Simulation summary

| Formula | Space group | Functional | Result | observed |
|---|---|---|---|---|
| GdN | Fm-3m | r²SCAN | modulus of elasticity 276 GPa | - |
| wurtzite MnO | P6_3mc, no. 186 | r²SCAN | maximum local moment m_max 3.88 μB; saturation magnetisation μ_0M_s 0.00 T; energy of the lowest non-ferromagnetic order relative to the ferromagnetic state -225 meV per magnetic atom | MnO (Fm-3m): ordered moment 5 μB (for Mn, neutron diffraction) |
| Ni8In4TaTe8 | P63/mmc | r2SCAN+rVV10 | average volume per atom 20.3 A^3/atom | - |
| Zr32Au14C16PS | P2_1/m, no. 11 | r²SCAN | calculated density 9.14 g/cm^3; energy relative to competing phases 80 meV atom⁻¹; crystal binding energy relative to isolated atoms 6.42 eV/atom; N(E_F) 0.64 per eV per atom | - |